DFT results

a photodiode's simulation (drift-diffusion from r2SCAN+rVV10 and HSE06, with an input set by hand) gives As1 Cd1 Ga1 S1 (space group Pmn2_1) (wavelength: 530, thickness: 600, diameter: 10, bias: 0.5, gap: HSE06, bands: semilocal, shift: -0.17) (remark: with an input set by hand) a photodetector bandwidth of 75.63 GHz, a QE (λ = 530 nm) of 96 %, a bandwidth × quantum efficiency of 72.89 GHz and a saturation photocurrent per unit area of 10009.0 A/cm².

a photodiode's simulation (drift-diffusion, with HSE06's gap and AMSET on r2SCAN's bands) gives Ga2 Mg1 Te4 (space group Pc) (wavelength: 430, thickness: 400, diameter: 20, bias: 0.8, gap: HSE06, bands: semilocal) a photodetector bandwidth of 20.10 GHz, a QE (λ = 430 nm) of 100 %, a bandwidth × quantum efficiency of 20.10 GHz and a saturation photocurrent per unit area of 2301.0 A/cm².

a photodiode's simulation (drift-diffusion, with HSE06's gap and carriers and r2SCAN+rVV10's spectrum) gives As2 In3 P1 (space group I-4m2) (wavelength: 850, thickness: 1500, diameter: 30, bias: 3, gap: HSE06, bands: hse06) a photodetector bandwidth of 36.26 GHz, a QE (λ = 850 nm) of 100 %, a bandwidth × quantum efficiency of 36.20 GHz and a saturation photocurrent per unit area of 4545.2 A/cm².

a photodiode's simulation (drift-diffusion, with HSE06's gap and AMSET on r2SCAN's bands) predicts that As4 Ga6 Ge1 Se5 (space group Imm2) (wavelength: 580, thickness: 500, diameter: 5, bias: 0, gap: HSE06, bands: semilocal) has a photodetector bandwidth of 44.40 GHz, a QE (λ = 580 nm) of 97 %, a bandwidth × quantum efficiency of 42.86 GHz and a saturation photocurrent per unit area of 7969.0 A/cm².

a photodiode's simulation (drift-diffusion, with HSE06's gap and AMSET on r2SCAN's bands) gives Al1 Cu1 Mg2 Te4 (space group I-42m) (wavelength: 355, thickness: 2000, diameter: 80, bias: 5, gap: HSE06, bands: semilocal) a photodetector bandwidth of 11.49 GHz, a QE (λ = 355 nm) of 100 %, a bandwidth × quantum efficiency of 11.49 GHz and a saturation photocurrent per unit area of 687.1 A/cm².

a photodiode's simulation (drift-diffusion, with HSE06's gap and AMSET on r2SCAN's bands) predicts that BiIn2S4 (space group P4/nnc) (wavelength: 355, thickness: 2000, diameter: 80, bias: 5, gap: HSE06, bands: semilocal) has a photodetector bandwidth of 0.36 GHz, a QE (λ = 355 nm) of 100 %, a bandwidth × quantum efficiency of 0.36 GHz and a saturation photocurrent per unit area of 34.2 A/cm².

a photodiode's simulation (drift-diffusion, with HSE06's gap and AMSET on r2SCAN's bands) predicts that Ir1 S2 Sb1 Zn1 (space group Pca2_1) (wavelength: 430, thickness: 500, diameter: 20, bias: 1.2, gap: HSE06, bands: semilocal) has a photodetector bandwidth of 23.35 GHz, a QE (λ = 430 nm) of 100 %, a bandwidth × quantum efficiency of 23.34 GHz and a saturation photocurrent per unit area of 4633.8 A/cm².

a photodiode's simulation (drift-diffusion, with HSE06's gap and AMSET on r2SCAN's bands) predicts that As2 Br2 Hg3 Zn1 (space group Pc) (wavelength: 355, thickness: 2000, diameter: 80, bias: 5, gap: HSE06, bands: semilocal) has a photodetector bandwidth of 2.46 GHz, a QE (λ = 355 nm) of 100 %, a bandwidth × quantum efficiency of 2.46 GHz and a saturation photocurrent per unit area of 163.3 A/cm².

a photodiode's simulation (drift-diffusion, with HSE06's gap and carriers and r2SCAN's spectrum) predicts that Ge1 Mg2 Sb4 Sn1 (space group I-4) (wavelength: 850, thickness: 1000, diameter: 20, bias: 1, gap: HSE06, bands: hse06) has a photodetector bandwidth of 42.21 GHz, a QE (λ = 850 nm) of 100 %, a bandwidth × quantum efficiency of 42.20 GHz and a saturation photocurrent per unit area of 2802.4 A/cm².

a photodiode's simulation (drift-diffusion, with HSE06's gap and AMSET on r2SCAN's bands) gives Al2 Mg1 Se4 (space group R-3m) a photodetector bandwidth of 4.24 GHz, a bandwidth × quantum efficiency of 4.05 GHz, a saturation photocurrent per unit area of 381.1 A/cm² and a QE (λ = 355 nm) of 95 %.

a photodiode's simulation (drift-diffusion, with HSE06's gap and AMSET on r2SCAN's bands) predicts that scheelite-type NaIO4 (wavelength: 248, thickness: 2000, diameter: 80, bias: 5, gap: HSE06, bands: semilocal) has a photodetector bandwidth of 1.60 GHz, a QE (λ = 248 nm) of 100 %, a bandwidth × quantum efficiency of 1.60 GHz and a saturation photocurrent per unit area of 99.5 A/cm².

a photodiode's simulation (drift-diffusion from r2SCAN+rVV10 and HSE06, with an input set by hand) predicts that ordered Mg0.5Zn0.5Te (space group I-42d) (wavelength: 355, thickness: 2000, diameter: 80, bias: 5, gap: HSE06, bands: semilocal, shift: 0.91) (remark: with an input set by hand) has a photodetector bandwidth of 6.33 GHz, a QE (λ = 355 nm) of 87 %, a bandwidth × quantum efficiency of 5.52 GHz and a saturation photocurrent per unit area of 853.9 A/cm².

a photodiode's simulation (drift-diffusion, with HSE06's gap and AMSET on r2SCAN's bands) predicts that SrCd(CN2)2 (space group R-3m) (wavelength: 248, thickness: 2000, diameter: 50, bias: 3, gap: HSE06, bands: semilocal) has a photodetector bandwidth of 1.07 GHz, a QE (λ = 248 nm) of 100 %, a bandwidth × quantum efficiency of 1.07 GHz and a saturation photocurrent per unit area of 90.6 A/cm².

a photodiode's simulation (drift-diffusion, with HSE06's gap and AMSET on r2SCAN's bands) predicts that In2 O7 Si2 (space group P2_1/c) (wavelength: 248, thickness: 2000, diameter: 80, bias: 5, gap: HSE06, bands: semilocal) has a photodetector bandwidth of 0.12 GHz, a QE (λ = 248 nm) of 83 %, a bandwidth × quantum efficiency of 0.10 GHz and a saturation photocurrent per unit area of 49.2 A/cm².